Calculated properties

| crystal | system | theory | remark | result |
|---|---|---|---|---|
| rock-salt BaO supercell with 1 of its 16 Ba atoms replaced by Ca | SG R3m, relaxed to stress = 0, a<sub>pc</sub> ≤ b<sub>pc</sub> ≤ c<sub>pc</sub>, 1 domain, 0 K, const. strain | DFT-LDA | not checked against measurements; seems to include a switch that may be irreversible; the cell is polar, so this may be a frozen ferroelectric's response | ΔD/(ε<sub>0</sub> ΔE) along c between E = ±1 MV/cm 110; polarization change ΔP from 0 to 1 MV/cm along the stiffer of the ±c directions 4.35 μC cm⁻²; stored energy density at 1 MV/cm along c (stiffer field polarity) 2.05 J/cm³; field-induced polarisation along c at 1 MV/cm, softer sense 14.92 μC cm⁻²; ESD at 1 MV/cm (along c, softer polarity) 2.07 J/cm³ |
| perovskite polymorph of GdScO<sub>3</sub> | 0% biaxially strained (110) film, P-1 structure, pseudo-cubic axes a ≤ b, single-domain fixed-strain response at 0 K | DFT-LDA | not checked against measurements | out-of-plane ε<sub>r</sub> between E = −1 and +1 MV/cm 25.9; out-of-plane ΔP at 1 MV/cm 2.21 μC cm⁻²; dielectric energy storage density under a field of 1 MV/cm perpendicular to the film 1.10 J/cm³ |
| Ba-substituted Ruddlesden-Popper Sr<sub>5</sub>Ti<sub>4</sub>O<sub>13</sub> (1 Ba on Sr sites per 2 f.u.) | stress-free, space group Amm2, the ideal Ruddlesden-Popper cell's axes a ≤ b, single domain at 0 K and fixed strain | r²SCAN+rVV10 with PBEsol's Born charges and ε∞ | this method missed its lab check; functionals disagree on whether it's polar; its symmetry isn't settled | effective dielectric constant along the a axis over a ±1 MV/cm field range 179; induced dipole moment per unit volume along a at 1 MV/cm 15.74 μC cm⁻²; energy storage density at 1 MV/cm along the a axis 4.82 J/cm³ |
| Ruddlesden-Popper phase Ba<sub>4</sub>Zr<sub>3</sub>O<sub>10</sub> | (001) film at +2% biaxial strain, space group Cmce, the ideal Ruddlesden-Popper cell's axes a ≤ b, single domain at 0 K and fixed strain | DFT-LDA | not checked against measurements; its symmetry isn't settled | out-of-plane ε<sub>r</sub> between E = −1 and +1 MV/cm 24.4; out-of-plane ΔP at 1 MV/cm 2.07 μC cm⁻²; dielectric energy storage density under a field of 1 MV/cm perpendicular to the film 1.04 J/cm³ |
| anatase TiO2 with 2 In for Ti and 1 W for Ti in 16 formula units | lowest arrangement found, stress-free, space group C2, the ideal anatase cell's axes a ≤ b, single domain at 0 K and fixed strain | DFT-LDA | the same calculation in r2SCAN+rVV10 missed its lab check; the cell is polar, so this may be a frozen ferroelectric's response | ΔD/(ε<sub>0</sub> ΔE) along b between E = ±1 MV/cm 69.5; P<sub>ind</sub> along b (E = 1 MV/cm, stiffer sense) 4.72 μC cm⁻²; charged energy density for a b-axis field of 1 MV/cm with the dielectrically stiffer polarity 2.15 J/cm³; b-axis polarization induced by a 1 MV/cm field of the softer polarity 7.42 μC cm⁻²; energy storage density at 1 MV/cm along b, in the softer direction 2.26 J/cm³ |
| perovskite SrZrO<sub>3</sub>:Al,F (1 Al_Zr + 1 F_O per 8 f.u.) | most stable configuration found, fully relaxed, P1 symmetry, pseudocubic a ≤ b ≤ c, clamped single-domain values at 0 K | DFT-LDA | not checked against measurements; the cell is polar, so this may be a frozen ferroelectric's response | ΔD/(ε<sub>0</sub> ΔE) along c between E = ±1 MV/cm 35.1; polarization change ΔP from 0 to 1 MV/cm along the stiffer of the ±c directions 3.02 μC cm⁻²; stored energy density at 1 MV/cm along c (stiffer field polarity) 1.49 J/cm³; field-induced polarisation along c at 1 MV/cm, softer sense 3.02 μC cm⁻²; ESD at 1 MV/cm (along c, softer polarity) 1.51 J/cm³ |
| Y-doped BaTiO<sub>3</sub> perovskite with 1 Y on Ti sites and 1 interstitial hydrogen per 8 f.u. | most stable configuration found, fully relaxed, P1 symmetry, pseudocubic a ≤ b ≤ c, clamped single-domain values at 0 K | DFT (PBEsol) | the same calculation in r2SCAN+rVV10 missed its lab check; seems to include a switch that may be irreversible; the cell is polar, so this may be a frozen ferroelectric's response | effective dielectric constant along the a axis over a ±1 MV/cm field range 82.6; change in a-axis polarization from 0 to 1 MV/cm for the field polarity with the smaller response 3.93 μC cm⁻²; ESD at 1 MV/cm along a (stiffer bias polarity) 1.88 J/cm³; field-induced polarization along a at 1 MV/cm (softer sense) 10.51 μC cm⁻²; dielectric energy density under 1 MV/cm applied in the more polarizable sense along a 4.47 J/cm³ |
| anatase TiO2 with 1 Gd for Ti and 1 F for O in 16 formula units | lowest arrangement found, stress-free, space group P1, the ideal anatase cell's axes a ≤ b, single domain at 0 K and fixed strain | DFT-LDA | the same calculation in r2SCAN+rVV10 missed its lab check; functionals give different space groups; the cell is polar, so this may be a frozen ferroelectric's response | ΔD/(ε<sub>0</sub> ΔE) along b between E = ±1 MV/cm 75.6; P<sub>ind</sub> along b (E = 1 MV/cm, stiffer sense) 5.62 μC cm⁻²; charged energy density for a b-axis field of 1 MV/cm with the dielectrically stiffer polarity 2.56 J/cm³; b-axis polarization induced by a 1 MV/cm field of the softer polarity 7.59 μC cm⁻²; energy storage density at 1 MV/cm along b, in the softer direction 2.63 J/cm³ |
| BaTiO<sub>3</sub> perovskite, 2 K_Ba + 1 V_O per 8 f.u. | stress-free monoclinic cell (Cm), most stable ordering examined, a ≤ b ≤ c in pseudocubic notation, constant-strain values for one domain at 0 K | r²SCAN+rVV10 with PBEsol's Born charges and ε∞ | this method missed its lab check; the cell is polar, so this may be a frozen ferroelectric's response | ΔD/(ε<sub>0</sub> ΔE) along b between E = ±1 MV/cm 58.9; P<sub>ind</sub> along b (E = 1 MV/cm, stiffer sense) 3.75 μC cm⁻²; charged energy density for a b-axis field of 1 MV/cm with the dielectrically stiffer polarity 1.78 J/cm³; b-axis polarization induced by a 1 MV/cm field of the softer polarity 6.50 μC cm⁻²; energy storage density at 1 MV/cm along b, in the softer direction 3.82 J/cm³ |
| perovskite BaZrO3 with 2 Gd for Ba and 1 Ba vacancy in 8 formula units | lowest arrangement found, stress-free, space group Pmm2, pseudocubic axes a ≤ b ≤ c, single domain at 0 K and fixed strain | r²SCAN+rVV10 with PBEsol's Born charges and ε∞ | not checked against measurements; the cell is polar, so this may be a frozen ferroelectric's response | ΔD/(ε<sub>0</sub> ΔE) along c between E = ±1 MV/cm 32.9; ΔP<sub>c</sub> at 1 MV/cm 2.82 μC cm⁻²; stored energy density ∫E dP from 0 to 1 MV/cm along c 1.41 J/cm³ |
| rutile TiO<sub>2</sub> with 1 Ti replaced by Zn and 2 interstitial hydrogen in a supercell of 16 formula units | lowest-energy arrangement found, stress-free, space group P-1, axes of the ideal rutile cell with a ≤ b, single domain at 0 K, clamped strain | r²SCAN+rVV10 with PBEsol's Born charges and ε∞ | this method missed its lab check; the rutile cell can't hold a distortion that may lower it; functionals disagree on whether it's polar; undoped rutile TiO2 comes out much too soft | ΔD/(ε<sub>0</sub> ΔE) along c between E = ±1 MV/cm 207; ΔP<sub>c</sub> at 1 MV/cm 18.26 μC cm⁻²; stored energy density ∫E dP from 0 to 1 MV/cm along c 7.81 J/cm³ |
| TiO<sub>2</sub>/ZrO<sub>2</sub> superlattice (anatase structure, (001) orientation) | 5 and 1 cation planes in turn, stress-free, space group C2, the ideal anatase cell's axes a ≤ b, single domain at 0 K and fixed strain | DFT (PBEsol) | the same calculation in r2SCAN+rVV10 missed its lab check; functionals disagree on whether it's polar; the cell is polar, so this may be a frozen ferroelectric's response | cross-plane relative permittivity ε<sub>r</sub> between applied fields of ±1 MV/cm 26.3; field-induced out-of-plane polarization at 1 MV/cm 2.24 μC cm⁻²; stored energy density ∫E dP from 0 to 1 MV/cm normal to the layers 1.12 J/cm³ |
| perovskite polymorph of KNbO<sub>3</sub> | (110) film, ε<sub>∥</sub> = -2% (biaxial), Amm2 (C₂ᵥ¹⁴), pseudocubic a ≤ b, monodomain at 0 K with fixed strain | DFT (PBEsol) | the same calculation in r2SCAN+rVV10 missed its lab check; the cell is polar, so this may be a frozen ferroelectric's response | out-of-plane ε<sub>r</sub> between E = −1 and +1 MV/cm 28.7; change in out-of-plane polarization from 0 to 1 MV/cm, for the stiffer sign of the field 2.33 μC cm⁻²; energy-storage density W at 1 MV/cm normal to the film in the stiffer sense 1.14 J/cm³ |
| perovskite polymorph of NaTaO<sub>3</sub> | single-domain (110) film, -2% biaxial epitaxial strain, Pnma, a<sub>pc</sub> ≤ b<sub>pc</sub>, at 0 K and constant strain | r²SCAN+rVV10 with PBEsol's Born charges and ε∞ | this method missed its lab check; the soft mode is very sensitive to the pseudopotentials | out-of-plane ε<sub>r</sub> between E = −1 and +1 MV/cm 136; out-of-plane ΔP at 1 MV/cm 11.93 μC cm⁻²; dielectric energy storage density under a field of 1 MV/cm perpendicular to the film 5.49 J/cm³ |
| perovskite (CaTiO<sub>3</sub>)_8 containing 1 substitutional C at Ti positions | σ = 0, SG P1, a<sub>pc</sub> ≤ b<sub>pc</sub> ≤ c<sub>pc</sub>, single-domain, T = 0 K, constant strain | DFT (PBEsol) | the same calculation in r2SCAN+rVV10 missed its lab check; seems to include a switch that may be irreversible; the cell is polar, so this may be a frozen ferroelectric's response; r2SCAN+rVV10 overestimates undoped CaTiO3's permittivity | ΔD/(ε<sub>0</sub> ΔE) along c between E = ±1 MV/cm 111; polarization change ΔP from 0 to 1 MV/cm along the stiffer of the ±c directions 6.81 μC cm⁻²; stored energy density at 1 MV/cm along c (stiffer field polarity) 3.08 J/cm³; field-induced polarisation along c at 1 MV/cm, softer sense 12.71 μC cm⁻²; ESD at 1 MV/cm (along c, softer polarity) 5.01 J/cm³ |
| halite-structure MgO with 1 Ga plus 1 Li on the Mg sublattice, 16 formula units per cell | lowest-energy arrangement found, stress-free, space group I4/mmm, pseudocubic axes with a ≤ b ≤ c, single domain at 0 K, clamped strain | r²SCAN+rVV10 with PBEsol's Born charges and ε∞ | not checked against measurements; r2SCAN+rVV10 misses the rise in permittivity seen in real (Be,Mg)O films | ΔD/(ε<sub>0</sub> ΔE) along b between E = ±1 MV/cm 10.3; induced dipole moment per unit volume along b in a 1 MV/cm field 0.82 μC cm⁻²; dielectric energy density at an applied field of 1 MV/cm in the b direction 0.41 J/cm³ |
| Ruddlesden-Popper Sr5Ti4O13 with 2 Zr for Ti in 2 formula units | lowest arrangement found, stress-free, space group Cc, the ideal Ruddlesden-Popper cell's axes a ≤ b, single domain at 0 K and fixed strain | r²SCAN+rVV10 with PBEsol's Born charges and ε∞ | this method missed its lab check; seems to include a switch that may be irreversible; the cell is polar, so this may be a frozen ferroelectric's response | ΔD/(ε<sub>0</sub> ΔE) along b between E = ±1 MV/cm 169; P<sub>ind</sub> along b (E = 1 MV/cm, stiffer sense) 10.86 μC cm⁻²; charged energy density for a b-axis field of 1 MV/cm with the dielectrically stiffer polarity 3.96 J/cm³; b-axis polarization induced by a 1 MV/cm field of the softer polarity 18.91 μC cm⁻²; energy storage density at 1 MV/cm along b, in the softer direction 3.99 J/cm³ |
| B1-MgO/B1-ZnO (110) superlattice | 2 and 2 cation planes in turn, stress-free, space group Pmmn, pseudocubic axes a ≤ b, single domain at 0 K and fixed strain | r²SCAN+rVV10 with PBEsol's Born charges and ε∞ | not checked against measurements; r2SCAN+rVV10 misses the rise in permittivity seen in real (Be,Mg)O films | cross-plane relative permittivity ε<sub>r</sub> between applied fields of ±1 MV/cm 13.7; field-induced out-of-plane polarization at 1 MV/cm 1.12 μC cm⁻²; stored energy density ∫E dP from 0 to 1 MV/cm normal to the layers 0.56 J/cm³ |
| rutile (100) TiO<sub>2</sub>/ZrO<sub>2</sub> SL | repeated bilayer of 7 and 1 cation planes, free of stress, P2/m structure, ideal rutile basis, constant-strain monodomain values at 0 K | DFT-LDA | the same calculation in r2SCAN+rVV10 missed its lab check; the rutile cell can't hold a distortion that may lower it; functionals disagree on whether it's polar; undoped rutile TiO2 comes out much too soft | cross-plane relative permittivity ε<sub>r</sub> between applied fields of ±1 MV/cm 134; field-induced out-of-plane polarization at 1 MV/cm 11.76 μC cm⁻²; stored energy density ∫E dP from 0 to 1 MV/cm normal to the layers 5.80 J/cm³ |
| rocksalt MgO with 1 Al_Mg and 1 N_O per 16 f.u. | lowest-energy arrangement found, stress-free, space group I4mm, pseudocubic axes with a ≤ b ≤ c, single domain at 0 K, clamped strain | r²SCAN+rVV10 with PBEsol's Born charges and ε∞ | not checked against measurements; r2SCAN+rVV10 misses the rise in permittivity seen in real (Be,Mg)O films | ΔD/(ε<sub>0</sub> ΔE) along c between E = ±1 MV/cm 10.8; ΔP<sub>c</sub> at 1 MV/cm 0.87 μC cm⁻²; stored energy density ∫E dP from 0 to 1 MV/cm along c 0.44 J/cm³ |
| rutile-structured TiO<sub>2</sub> with Ti-site co-substitution of 2 Y and 1 Mo per 16-f.u. supercell | most stable configuration found, fully relaxed cell, P1 symmetry, parent rutile axes a ≤ b, monodomain response at 0 K and fixed strain | DFT (PBEsol) | the same calculation in r2SCAN+rVV10 missed its lab check; the rutile cell is partly reconstructed; the rutile cell can't hold a distortion that may lower it; seems to include a switch that may be irreversible; the cell is polar, so this may be a frozen ferroelectric's response; undoped rutile TiO2 comes out much too soft | ΔD/(ε<sub>0</sub> ΔE) along c between E = ±1 MV/cm 334; polarization change ΔP from 0 to 1 MV/cm along the stiffer of the ±c directions 19.53 μC cm⁻²; stored energy density at 1 MV/cm along c (stiffer field polarity) 10.07 J/cm³; field-induced polarisation along c at 1 MV/cm, softer sense 39.51 μC cm⁻²; ESD at 1 MV/cm (along c, softer polarity) 12.76 J/cm³ |
| Pb-substituted Ruddlesden-Popper Sr<sub>4</sub>Ti<sub>3</sub>O<sub>10</sub> (1 Pb on Sr sites per 2 f.u.) | stress-free, space group P1, the ideal Ruddlesden-Popper cell's axes a ≤ b, single domain at 0 K and fixed strain | r²SCAN+rVV10 with PBEsol's Born charges and ε∞ | this method missed its lab check; the cell is polar, so this may be a frozen ferroelectric's response | effective dielectric constant along the a axis over a ±1 MV/cm field range 165; change in a-axis polarization from 0 to 1 MV/cm for the field polarity with the smaller response 14.39 μC cm⁻²; ESD at 1 MV/cm along a (stiffer bias polarity) 5.65 J/cm³; field-induced polarization along a at 1 MV/cm (softer sense) 14.60 μC cm⁻²; dielectric energy density under 1 MV/cm applied in the more polarizable sense along a 5.71 J/cm³ |
| perovskite (SrZrO<sub>3</sub>)_8 containing 2 substitutional Sn at Zr positions | one quasi-random atomic arrangement, lattice vectors frozen at their stress-free values, symmetry P21/m, pseudo-cubic axes a, b, c from shortest to longest, one domain at 0 K | DFT-LDA | not checked against measurements | effective dielectric constant along the a axis over a ±1 MV/cm field range 29.5; induced dipole moment per unit volume along a at 1 MV/cm 2.52 μC cm⁻²; energy storage density at 1 MV/cm along the a axis 1.26 J/cm³ |
| perovskite polymorph of RbTaO<sub>3</sub> | stress-free, space group Pm-3m, pseudocubic axes a ≤ b ≤ c, single domain at 0 K and fixed strain | DFT-LDA | the same calculation in r2SCAN+rVV10 missed its lab check; functionals disagree on whether it's polar; the soft mode is very sensitive to the pseudopotentials | ΔD/(ε<sub>0</sub> ΔE) along b between E = ±1 MV/cm 171; induced dipole moment per unit volume along b in a 1 MV/cm field 15.03 μC cm⁻²; dielectric energy density at an applied field of 1 MV/cm in the b direction 4.30 J/cm³ |